Relaxed structures from a DFT study of Cl on O's site next to Zn on Cu's site in Cu2O (Pn-3m)

They can include metastable forms and reference structures, such as a clean host or a free molecule. Learned potentials proposed many of the starting structures, and made any amorphous part.

A periodic cell (ClCu79O39Zn, charge +1, net moment 1 μB), relaxed in HSEsol:
120
Lattice="-8.4545 4.2272 8.4545 8.4545 -8.4545 4.2272 8.4545 4.2272 8.4545" pbc="T T T"
Cu 0.996 -1.039 1.075
O 2.108 -2.016 2.145
Cu 3.233 -1.015 3.175
Cu 0.663 0.905 3.402
O 8.416 -8.423 4.241
O 4.254 -4.199 4.166
O 4.341 0.042 4.177
O -0.239 -0.238 4.481
Cu 7.272 -3.051 5.216
Cu 3.227 1.046 5.228
Cu 7.305 -7.398 5.27
Cu 5.248 -5.274 5.259
Cu 3.232 -3.168 5.263
Cu 5.303 -1.028 5.302
Cu 1.026 -1.161 5.403
Cu -1.225 0.968 5.429
O 6.267 -6.338 6.338
O 2.096 2.049 6.251
O 6.377 2.122 6.305
O 2.228 -2.123 6.364
O 6.289 -2.096 6.407
O -2.242 2.129 6.388
Cu 3.123 3.124 7.326
Cu 7.3 -5.279 7.41
Cu 9.442 -3.181 7.38
Cu -1.056 -1.092 7.445
Cu 7.385 -1.057 7.425
Cu 3.251 -1.046 7.415
Cu -3.286 1.045 7.423
Cu 1.072 1.017 7.363
Cu 5.333 1.068 7.374
Cu -5.357 3.146 7.37
Cu -1.09 3.133 7.379
Cu 7.393 3.19 7.389
Cu 5.236 -3.158 7.451
Cu 1.153 -3.116 7.452
O 8.411 -4.256 8.441
O 0.047 4.137 8.383
O 4.148 4.19 8.407
O 4.157 -4.186 8.501
O 0.026 -0.014 8.455
O 4.306 0.01 8.456
O 8.451 -0.004 8.46
Cu -3.167 3.111 9.392
Cu 5.201 -5.266 9.531
Cu 9.447 -5.323 9.505
Cu 7.399 -3.175 9.514
Cu 11.563 -3.166 9.525
Cu 5.338 -1.049 9.53
Cu 9.497 -1.049 9.519
Cu -1.045 1.071 9.467
Cu 3.243 1.063 9.491
Cu 7.387 1.06 9.483
Cu 1.13 3.139 9.458
Cu 5.234 3.165 9.452
Cu 3.136 -3.119 9.585
Cu 1.084 -1.025 9.556
O 2.213 2.141 10.536
O 6.292 2.106 10.493
O -2.096 2.153 10.51
O 6.385 -2.104 10.595
O 10.542 -2.087 10.583
O 2.119 -2.047 10.675
Cu 5.307 -3.235 11.537
Cu -1.217 -0.971 11.491
Cu 1.024 1.169 11.503
Cu 9.52 -3.202 11.593
Cu 13.652 -3.192 11.602
Cu 1.004 -3.125 11.642
Cu 7.448 -1.046 11.642
Cu 11.616 -1.031 11.612
Cu 5.306 1.045 11.606
Cu -3.168 1.099 11.558
Cu 9.533 1.108 11.642
Cu -1.035 3.199 11.578
Cu 3.228 3.175 11.638
Cu 1.108 5.278 11.628
Cu 5.251 5.275 11.643
Cu 3.239 -1.021 11.682
Cu 7.273 3.059 11.686
Cu -2.927 5.317 11.652
O -0.23 0.238 12.432
O 4.198 -4.257 12.603
O 4.347 -0.02 12.738
O 8.496 0.023 12.692
O 0.03 4.22 12.665
O 4.263 4.195 12.735
Cu 0.671 -0.869 13.548
Cu 7.591 -3.198 13.715
Cu 11.611 -3.182 13.718
Cu 9.567 -1.038 13.733
Cu 3.226 1.018 13.747
Cu 1.063 3.132 13.714
Cu 3.161 5.243 13.742
Cu -1.012 5.288 13.721
Cu 5.53 -1.009 13.782
Cu 7.426 1.034 13.781
Cu 5.283 3.118 13.805
Zn 3.98 -2.956 13.926
Cl 1.791 -2.084 14.831
O 6.66 -2.09 14.814
O 10.602 -2.109 14.795
O 2.087 2.028 14.757
O 2.08 6.291 14.772
O 6.347 2.057 14.852
Cu 3.865 -1.278 15.641
Cu 3.091 3.121 15.835
Cu 1.036 5.261 15.844
Cu 7.609 -0.99 15.903
Cu 11.616 -1.04 15.871
Cu 5.271 1.052 15.928
O 4.091 4.221 16.908
O 4.19 0.012 16.968
O 8.536 0.123 16.999
Cu 5.168 3.167 17.938
Cu 5.288 -1.028 17.991
Cu 9.531 -1.023 18.002
Cu 7.373 1.105 17.994
Cu 3.1 5.328 17.979
O 6.218 2.1 18.987

A periodic cell (ClCu79O39Zn), relaxed in HSEsol:
120
Lattice="-8.4545 4.2272 8.4545 8.4545 -8.4545 4.2272 8.4545 4.2272 8.4545" pbc="T T T"
Cu 1.09 -1.015 1.082
O 2.161 -2.126 2.087
Cu 1.621 0.826 3.115
Cu 3.267 -1.197 3.256
O 0.146 0.115 4.131
O 4.232 -4.239 4.211
O 4.378 -0.151 4.327
Cu 7.313 -3.083 5.223
Cu 1.092 -1.009 5.221
Cu 3.248 0.987 5.249
Cu -0.963 1.101 5.211
Cu 7.387 -7.343 5.271
Cu 5.288 -5.27 5.296
Cu 3.172 -3.182 5.265
Cu 5.39 -1.146 5.447
O 2.142 2.099 6.215
O 2.1 -2.107 6.294
O -2.083 2.06 6.315
O 6.359 2.176 6.329
O 6.366 -6.276 6.369
Cl 9.582 -5.421 6.508
O 6.426 -2.17 6.535
Cu 3.164 -1.057 7.349
Cu -3.165 1.006 7.345
Cu 1.074 1.065 7.289
Cu 3.173 3.134 7.327
Cu 1.058 -3.162 7.362
Cu -1.084 -1.07 7.373
Cu 5.309 1.091 7.367
Cu -5.309 3.112 7.354
Cu -1.061 3.152 7.377
Cu 7.413 3.219 7.409
Cu 5.287 -3.22 7.502
Cu 7.434 -1.026 7.545
Cu 7.234 -5.16 7.594
Cu 9.359 -3.014 7.597
O 0.007 0.024 8.358
O 4.225 0.018 8.383
O -4.281 4.176 8.431
O 4.212 4.161 8.439
O 4.176 -4.28 8.497
O 8.452 0.091 8.577
O 8.289 -4.077 8.711
Cu 11.574 -3.274 9.428
Cu 1.048 -1.03 9.434
Cu -1.063 1.077 9.419
Cu 3.198 1.101 9.434
Cu -3.16 3.109 9.417
Cu 1.09 3.22 9.448
Cu 5.277 -5.333 9.522
Cu 3.133 -3.186 9.512
Cu 5.292 3.184 9.55
Cu 9.432 -5.199 9.612
Cu 5.223 -0.961 9.55
Cu 9.531 -1.033 9.555
Cu 7.389 1.146 9.62
Cu 7.258 -3.016 9.737
O 2.088 -2.083 10.532
O 10.618 -2.145 10.531
O -2.116 2.109 10.518
O 2.191 2.194 10.492
O 6.202 -1.933 10.742
O 6.331 2.187 10.684
Cu -1.248 -0.976 11.416
Cu 0.958 1.234 11.425
Cu 1.049 -3.171 11.571
Cu 9.529 -3.159 11.601
Cu 13.691 -3.239 11.588
Cu 11.653 -1.085 11.602
Cu 3.174 -1.043 11.575
Cu -3.184 1.054 11.584
Cu 9.549 1.087 11.628
Cu -1.077 3.188 11.59
Cu 3.229 3.207 11.605
Cu 7.467 3.268 11.639
Cu 1.053 5.273 11.613
Cu 5.325 5.315 11.626
Cu 5.21 -3.14 11.678
Cu 7.368 -0.939 11.734
Cu 5.259 1.093 11.702
Cu -3.034 5.201 11.722
O -0.294 0.274 12.321
O 8.442 -4.208 12.642
O 0.028 -4.182 12.696
O 4.179 -0.015 12.702
O 8.501 0.077 12.737
O -0.021 4.237 12.674
O 4.284 4.238 12.683
Cu 1.038 -1.017 12.814
Cu 7.414 -3.163 13.728
Cu 11.628 -3.203 13.709
Cu 9.534 -1.045 13.746
Cu 3.083 1.055 13.72
Cu 1.003 3.162 13.746
Cu -1.052 5.312 13.743
Cu 3.176 5.257 13.721
Cu 5.227 -1.081 13.782
Cu 7.387 1.077 13.79
Cu 5.277 3.145 13.763
Zn 3.363 -3.371 14.134
O 6.352 -2.133 14.797
O 10.574 -2.147 14.77
O 2.002 2.065 14.808
O 2.078 6.29 14.763
O 6.271 2.061 14.853
Cu 3.384 -1.629 15.786
Cu 7.415 -1.066 15.834
Cu 11.61 -1.095 15.848
Cu 5.183 0.954 15.836
Cu 3.101 3.124 15.81
Cu 1.033 5.297 15.888
O 4.105 -0.162 16.805
O 4.187 4.193 16.826
O 8.478 -0.003 16.881
Cu 5.24 -1.087 17.912
Cu 9.504 -1.08 17.94
Cu 7.361 1.014 17.903
Cu 5.208 3.102 17.877
Cu 3.167 5.246 17.92
O 6.245 2.025 18.93
